Computed values

Ti3Mo5 [P4/mmm, tetragonal] (-2.4% biaxial strain in the (110) plane) was studied in PET-OMat-S (machine-learned potential), where its atomic volume equals 15.6 Å^3/atom.
TiNb3P4 [Pmm2, orthorhombic] was studied in GGA-PBEsol, where its lowest q = 0 optical phonon frequency ν_opt (minus sign if imaginary) equals 95.56 cm-1.
Within LDA, Cd3SnSeTe3 [R3m, rhombohedral] is found to have an atomic volume of 25.8 Å^3/atom.
delafossite PdCoO2 [R-3m] (-2% uniaxial strain along [0001]) was studied in r²SCAN, where its near-Fermi-level density of states (DOS, window half-width ≈ 0.2 eV) equals 0.114 states/eV per atom, its total energy per atom referenced to zero strain equals 6.826 meV atom⁻¹ and its uniaxial stress σ (positive in tension) equals -10.72 GPa.